Compound & Space group & System & Theory & Result \\
\hline
scheelite-type BaWO4 & I41/a & (101) surface & r2SCAN meta-GGA & surface energy 0.55 J/m² \\
trigonal HgPdTeO$_{6}$ & P$\bar{3}$1c & - & r2SCAN+rVV10 & density 7.74 g/cm³; energy above competing phases -25 meV/atom; cohesive energy 3.55 eV/atom \\
orthorhombic Ge$_{3}$C$_{6}$O$_{6}$N$_{2}$H$_{14}$ & P2$_{1}$2$_{1}$2 & - & HSE06 with spin-orbit coupling & excess of the least direct gap over the band gap with spin-orbit coupling in HSE06 0.01 eV \\
NaPrTe2 & R-3m & - & r2SCAN+rVV10 & bulk modulus 32 GPa \\